DFT results

When O at an interstitial site in low-density amorphous InGaZnO4, ρ = 4.75 g cm⁻³ (at a site where it rests at charge 0 as a peroxide ion, with O bonded to Ga at 1.90 Å, In at 2.28 Å, and O bonded to Zn at 2.15 Å, In at 2.25 Å, In at 2.26 Å) is calculated with HSE06 (relaxed in HSE06) (remark: a learned potential made the glass; not checked against measurements, and a related check on crystals missed; the RPA puts such levels lower in energy; one site in one model; includes a lasting rearrangement of the glass), the transition level below conduction band (0/-2) is 1.15 eV.